{"formula": "bare monoclinic ZrO2(-111)", "case": "Si atom (in C3H9Si; bonded to 3 C, and to O of the surface) of reacted SiMe3F (split into C3H9Si (on O) and F (on Zr)), coverage 0.75 per nm²", "xc": "r²SCAN+rVV10", "remark": "other products may be lower", "min. Si-C bond distance [angstrom]": 1.86, "length of the longest silicon–carbon bond [angstrom]": 1.88, "adsorbate–surface Si–O bond length [angstrom]": 1.66, "z coordinate relative to the highest non-hydrogen atom of the slab without adsorbate [angstrom]": 1.7}
{"formula": "4H-SiC(000-1), with one H on each top C atom", "case": "surface Si atom (bonded to 3 C, and to O of the adsorbate; 0.5 Å below the adsorbate-free surface's top heavy atom) beside adsorbed atomic O, coverage 1.02 per nm²", "xc": "r²SCAN+rVV10", "remark": "at best metastable, as a reacted form is lower; a bond of the surface opens", "min. Si-C bond distance [angstrom]": 1.84, "length of the longest silicon–carbon bond [angstrom]": 1.92, "Si(surface)-O(adsorbate) bond distance [angstrom]": 1.65}